DFT results

When Ti6CN5 [C2/m, No. 12] is calculated with r2SCAN, the mean density of states in a window of roughly ±0.4 eV centred on EF is 0.348 states/eV per atom.